According to HSE06 on r2SCAN geometries, a Zn atom (bonded to 4 O; 2.69 Å from the defect) at an O vacancy holding two H (charge +2; as one H on metal and a hydroxyl; the missing O was bonded to 2 In and 2 Zn; nearest metals In at 2.2 Å, In at 2.6 Å, Zn at 2.7 Å, Zn at 3.0 Å and In at 3.8 Å) in amorphous 2:1:2 indium-gallium-zinc oxide (remark: such values missed their lab check; a learned potential made the glass; the structure isn't a minimum in HSE06; the sign means little, as η is near 1) has a QCC C_Q for Zn-67 of -38.8 MHz.
According to r²SCAN, Au on Si's site in β-Si3N4 (P63/m) (net spin 2 μB at charge +1 and 1 μB at charge 0) (remark: the spin is unsure; such energies were too low in their lab check) has a vertical transition energy for radiative electron capture, initial charge state +1 of 4.56 eV and a vertical photoionization energy for hole emission from charge state +1 of 0.43 eV.
At the LC-ωPBE-D3(BJ)/SMD//B3LYP-D4 level, the aqueous reaction H2O + Si(OH)3(OSiF2(OH)) → SiF2(OH)2 + Si(OH)4 (undissociated molecules at 1 mol/L in pure water, no explicit solvent) (remark: checked against only a few measurements) shows a ΔG of reaction (25 °C) of -0.9 kJ mol⁻¹.
At the r²SCAN level, a Si dangling bond (backed by three C) with added H near the interface of Al2O3 on 4H-SiC(0001) (0.9 Å into the 4H-SiC from interface 1, the Si face, (0001), of 4H-SiC against Al2O3) (remark: one site in one model; this method missed its lab check) shows a Si-H bond distance, charge state 0 of 1.476 angstrom, a harmonic Si-H stretch frequency at charge 0 of 2278 cm-1, an anharmonic Si–H stretching frequency, charge state 0 of 2223 cm-1, a harmonic Si–²H stretching frequency, charge state 0 of 1639 cm-1 and an anharmonic Si–D stretching-mode wavenumber (q = 0) of 1610 cm-1.
According to HSE06, extra H atom at an interstitial site near the amorphous Hf₀.₅Zr₀.₅O₂/amorphous SiO₂ interface (1.3 Å deep in the amorphous SiO₂ measured from interface #1, number of bonds: 1 to O for charge +1 e, 1 to Si for charge -1 e) (remark: one site in one model; the H stays a proton, with its electrons on the stack's own atoms; its depth differs with its charge; this method missed its lab check) has an effective U for charge state 0 of -2.83 eV.
According to HISS, an O vacancy near the interface of nitrided SiO2 on the polar faces of 4H-SiC (0.9 Å into the amorphous SiO2 from interface 1, the Si face, (0001), of 4H-SiC against nitrided SiO2, at a site bonded to 2 Si, Fermi level at the VBM of 4H-SiC, against O2 molecules) (remark: one site in one model; not checked against measurements) has a defect formation energy E_f for q = +2 of 4.53 eV, a defect formation energy E_f for q = +1 of 5.33 eV and a defect formation energy E_f for q = 0 of 5.68 eV.
According to transition-state theory on optB88-vdW//r2SCAN+rVV10, the reaction Ru(tmm)(CO)3 → Ru(tmm)(CO)2* + CO* (Ru(tmm)(CO)3 = tricarbonyl(trimethylenemethane)ruthenium) at a full inhibitor layer of 1,3-dimethylimidazol-2-ylidene (bound by IMe → C5H7N2* + ½ H2; 3.8 per nm²) on bare ruthenium(0001) (10 Pa gas pressure, 1.57 nm² cell) (remark: not checked against measurements; from a constrained structure, not a true saddle; the final products' energy is unknown; with estimated vibrations) has a base-10 logarithm of the per-site net rate in s⁻¹ at 150 °C, assuming no competing reactions of -46.0, a base-10 logarithm of the per-site net rate in s⁻¹ at 250 °C, assuming no competing reactions of -37.4 and a base-10 logarithm of the per-site net rate in s⁻¹ at 350 °C, assuming no competing reactions of -31.6.
According to HSE06 on r2SCAN+rVV10 geometries, substitutional Nb on the Ti site at the 180° domain wall lying in the (100) plane of tetragonal BaTiO₃ (strained to match SrTiO₃ in a and b, defect carrying charge +1 at (0.5, 0.5, 0.5) in units of the non-polar parent's lattice vectors, sheet density of one defect per 65 Å² of wall) (remark: not checked against measurements; uncorrected for its images' field, which can attract the wall) has a defect-to-DW binding energy (positive means attraction) of 0.001 eV and a magnitude of ΔE between the domains on either side of the wall of 0.001 eV.
At the r²SCAN level, a free-standing 0.24 nm thick (111) film of Au (Fm-3m) (1 atomic layer, 300 K, current along [10-1]) (remark: not checked against measurements) shows a ballistic conductance per unit width at E − E_F = -0.2 eV of 3.02 G₀/nm, a ballistic conductance per unit width at E − E_F = -0.1 eV of 3.08 G₀/nm, a ballistic conductance per unit width at E − E_F = +0.1 eV of 3.14 G₀/nm and a ballistic conductance per unit width at E − E_F = +0.2 eV of 3.17 G₀/nm.
At the transition-state theory on optB88-vdW//r2SCAN+rVV10 level, the reaction O-H* + HfCp(NMe2)3 → O-Hf(C5H5)(NMe2)2* + HNMe2 (HfCp(NMe2)3 = (cyclopentadienyl)tris(dimethylamido)hafnium) at a full inhibitor layer of trimethoxy(propyl)silane (bound by Si(nPr)(OMe)3 + H* → SiC5H13O2* + CH4O; 2.8 per nm²), less one molecule per cell, on a-SiO₂ slab with 4.1 surface OH per nm² (10 Pa gas pressure, 1.45 nm² cell) (remark: not checked against measurements; from a constrained structure, not a true saddle; one patch of a glass that a learned potential made; the slab has a lower form; the top may be a constrained point on the way into the layer; with estimated vibrations) shows an Arrhenius activation energy of the reaction from the adsorbed state at 250 °C of 1.23 eV, a common logarithm of the forward reaction rate coefficient (per second, from the adsorbed state) at 250 °C of -1.6 and a log10 of the fraction of impinging molecules that react at 250 °C of -9.5.
According to r2SCAN+rVV10, acetylacetone (enol) adsorbed on W(110), with half a layer of O in threefold hollows (2×1) (undissociated, 0.88 molecules/nm²) (remark: not checked against measurements) has an electronic adsorption energy ΔE_ads, exothermic negative of -1.18 eV.
At the transition-state theory on RPBE with r2SCAN+rVV10's prefactor level, a single Cu adatom at a close-packed step of Ir(100) (remark: the same calculation in r2SCAN+rVV10 missed its lab check on barriers) shows an on-terrace surface-diffusion hopping rate per path at 25 °C of 400 s⁻¹, an on-terrace surface-diffusion hopping rate per path at 100 °C of 40000 s⁻¹, an on-terrace surface-diffusion hopping rate per path at 250 °C of 7.6e+06 s⁻¹ and an on-terrace surface-diffusion hopping rate per path at 400 °C of 1.4e+08 s⁻¹.
According to HSE06, delta-Ni₅Ga₃ (crystal structure from r2SCAN, cell edges c, a, b in order of increasing length) has a resistivity–mean free path product for transport along a, constant-λ approximation of 10.5 ×10⁻¹⁶ Ω m², a ρ₀λ product along b (constant mean free path approximation) of 16.2 ×10⁻¹⁶ Ω m², a ρ₀λ product along c (constant mean free path approximation) of 13.6 ×10⁻¹⁶ Ω m² and a product of bulk resistivity and electron mean free path ρ_0λ (constant λ, conductivity averaged over directions) of 13.0 ×10⁻¹⁶ Ω m².
According to scalar-relativistic PBE0, a neutral Al atom interacting with a neutral Cu atom in vacuum (state: lowest found, energy reference: free atoms) (remark: not checked against measurements) has an energy relative to the separated atoms at R = 1.8 Å of -0.261 eV and an energy relative to the separated atoms at R = 2 Å of -1.565 eV.
At the HSE06-D3(BJ)//r2SCAN+rVV10 level, the ligand transfer F* + AlCl3 → Cl* + AlFCl2, which hands Cl to a top Ga atom (originally bonded to 3 F and 2 O) on fluorinated β-Ga₂O₃(010) with 11.6×10¹⁴ F/cm² (1.37 nm^2 surface supercell) (remark: r2SCAN+rVV10 missed its lab check on barriers; a higher saddle may lie on the way; the surface is metastable, as it has a lower form) shows an E_a from the adsorbed state of 0.69 eV, a transition-state energy vs. reactants at infinite separation of -1.79 eV, an E_TS − E_products(ads) of 0.80 eV and an overall energy barrier, desorption included (largest energy rise from any state to any later state) of 1.90 eV.
At the transition-state theory on rev-vdW-DF2//r2SCAN+rVV10 level, MoCl5 adsorbed on TiC(100) (clean surface) (10 Pa gas pressure, 1.21 nm² cell) (remark: not checked against measurements) shows a log₁₀ of the equilibrium fractional surface coverage of the undissociated molecule at 250 °C, reactions excluded of 0.0.